* MoBaTlF$_{6}$ (P-31c, trigonal): r²SCAN+U shifted to the HSE06 gap refractive index perpendicular to the c axis at 589 nm 1.73, n$_{c}$(589 nm) 1.74
* Zr5S8 (R-3m): r2SCAN reflectance at a wavelength of 450 nm 36 %, reflectance at a wavelength of 550 nm 17 %, reflectance at a wavelength of 633 nm 15 %, reflectance at a wavelength of 650 nm 18 %
* Hf$_{2}$YBa$_{3}$O$_{9}$ (P-3m1, trigonal): r2SCAN net magnetic moment μ 0.1 Bohr magnetons per atom
* CsGdO2 (R-3m): r2SCAN basal-plane hole effective mass 5.9 m_0, effective mass of holes in the c direction 8.2 m_0